Within one-shot HSE06 on r²SCAN+rVV10 orbitals and geometries, a free-standing (001) film of 6 cation layers cut from polar orthorhombic (Pca21) ZrO2 (polar axis c, 1×2 cell, with 2 × (OH⁻ added on the positive face and H⁺ added on the negative face), doped with 1 La for Zr and 1 F for O per 53 Å² cell, dopants in the outermost cation layer at the polarization's positive face) (remark: the same calculation in r2SCAN+rVV10 missed its lab check; includes a rearrangement of a face with the dopants in the middle) is found to have a La segregation energy with respect to the middle of the slab (negative values favour segregation) of -1.225 eV per La.